Compound  Case  Method  Remark  Result
amorphous SiO2 surface bearing 4.1 OH groups per nm²  reaction O-H* + SiH2(NHtBu)2 → O-SiH2(NHtBu)* + tBuNH2 (first ligand exchange), 1.45 nm² surface cell  ωB97M-V//r2SCAN+rVV10 with a CCSD(T) cluster correction  r2SCAN+rVV10 missed its lab check on barriers; one patch of a glass that a learned potential made  activation barrier (from the adsorbed state) 0.45 eV; transition-state energy (relative to the separated reactants) -0.82 eV; reverse barrier (from the adsorbed products) 0.69 eV; overall barrier (largest rise from any state to a later one, desorption included) 0.58 eV
otherwise H-covered Si(001)-2×1 with rebonded SB steps  reaction SiF4(g) → SiF3* + F* (dissociative adsorption) at two neighbouring rebonded atoms at a step's foot (bare Si and bare Si), 4.73 nm² cell  HSE06-D3(BJ)//r2SCAN+rVV10  r2SCAN+rVV10 missed its lab check on barriers  activation barrier (from the adsorbed state) 0.04 eV; transition-state energy (relative to the separated reactants) 0.10 eV; reverse barrier 2.30 eV; overall barrier (largest rise from any state to a later one) 0.10 eV